DFT results

Calculations on the band of the antisymmetric C-H stretch of CH3 bonded to N (the 2nd highest in wavenumber of 3 such; 3 modes per cell) at the reacting site after the step Hf-O-H* + SiH(NMe2)3 → Hf-O-SiH(NMe2)2* + HNMe2 (earlier: HfCl4 binds at O-H and loses Cl as HCl, then H2O replaces the grafted group's Cl with OH, releasing HCl (three times)) on α-cristobalite SiO$_{2}$(101) surface with 4.9 single silanol groups per nm² (simulation cell of 1.6 nm²) with rev-vdW-DF2 (remark: not checked against measurements; the product may have lower forms) yield an infrared intensity per cell for polarization perpendicular to the surface of 13 km/mol. With HSE06 hybrid DFT, we obtain for $\mathrm{N_{O}}$–$\mathrm{N_{O}}$ in HfO$_{2}$ (Pca2$_{1}$) (most stable geometry for each charge state) (remark: the spin is unsure; not checked against measurements) a (2+/+) thermodynamic transition level above the valence band edge of 2.28 eV, a ∂(ε(+2/+1) − E$_{VBM}$)/∂P of -14 meV/GPa and a pressure coefficient of the depth of the (+2/+1) charge transition level below the conduction band edge of 23 meV/GPa.